Q: What does ωB97M-V//ωB97X-D3(BJ) give for gaseous Sc(NCO)3 (name: tris(isocyanato)scandium) (remark: not checked against measurements)?
A: The vertical ionization energy is 10.86 eV, the adiabatic ionization energy is 10.41 eV, the vertical electron affinity is 1.55 eV, the adiabatic electron affinity is 1.96 eV and the anion vertical detachment energy is 2.38 eV.

Q: What does r2SCAN-D4//ωB97X-D3(BJ) give for gaseous ZnCl(NC4H8) (name: chloro(pyrrolidino)zinc) (remark: not checked against measurements)?
A: The vertical ionization energy is 7.78 eV, the adiabatic ionization energy is 7.37 eV, the adiabatic electron affinity is 0.72 eV and the anion vertical detachment energy is 1.94 eV.